Simulation summary

Calculations on missing O atom with S added, near the boundary of amorphous HfO2 on amorphous In2O3 (0.0 Å into the a-HfO2 from interface 1) with TASK (remark: one site in one model; the glass itself may hold the carrier; the defect moves or rebonds away from this site; includes a wider rearrangement of the stack; an unsure charge correction; its depth differs with its charge; the same calculation in HSE06 missed its lab check) yield a thermodynamic charge-state transition energy (+6/+4) measured from the valence band top of amorphous In2O3 of 0.79 eV and a thermodynamic charge-state transition energy (+4/0) measured from the valence band top of amorphous In2O3 of 1.12 eV.